amorphous InGaZnO4 with a low mass density of 5.24 g cm⁻³, O atom (neighbours Ga at 1.89 Å (which has 3 O), Zn at 1.97 Å (4 O), In at 2.04 Å (5 O); 3.16 Å from the defect) at an O vacancy (charge +1; the missing O was bonded to 2 Ga and 1 Zn; nearest metals Zn at 1.8 Å, Ga at 1.8 Å, Ga at 2.8 Å, Ga at 3.7 Å and In at 3.9 Å) by HSE06 on r2SCAN geometries (remark: a learned potential made the glass; this form is never the stable one in HSE06) -> net s spin on the atom (in its PAW sphere) 0.005 electrons, net p spin on the atom (in its PAW sphere) 0.056 electrons